Within r2SCAN+rVV10, SnGeSb2S5 (space group #160) is found to have a C44 of 15.04 GPa and a Poisson's ratio (Voigt–Reuss–Hill average) of 0.286. Within HSE06+D3(BJ), TiMoS4 (space group #160) (-0.8% [1-100] uniaxial strain) is found to have a calculated Eg of 0.00 eV. Zr4PtCu (space group #123) was studied in r2SCAN+rVV10, where its cell volume per atom equals 19.5 Å³ per atom. Within RS-DDH, SnZnSeTe (space group P63mc) is found to have a calculated smallest valence-to-conduction band gap at the same k-point of 1.228 eV.